Calculated properties

## rhombohedral Si9C (R3m), point defect v_Si^× (site 8 of 9), 40-atom supercell, C-rich conditions
DFT (LDA) results
remark: doubtful: it includes the strain energy of another functional's geometry
defect formation energy: 3.08 eV

## orthorhombic LiGaS2 (lithium thiogallate) (Pna21), point defect Li_S^× (site 1 of 2), 32-atom cell, chemical potentials of the pure elements
DFT-r2SCAN results
defect formation energy: 2.54 eV

## monoclinic GaAl5As6 (C2/m), point defect As_i^×, 36-atom cell, chemical potentials of the pure elements
DFT-r2SCAN results
remark: doubtful: it includes the strain energy of another functional's geometry
defect formation energy: 1.47 eV

## rock-salt PbSe (Fm-3m), neutral Se vacancy, 32-atom cell, Se-rich
DFT-PBE results
defect formation energy: 2.19 eV